DFT results

MgZnSe₂ [P3m1] by LDA → elastic Debye temperature 251.3 K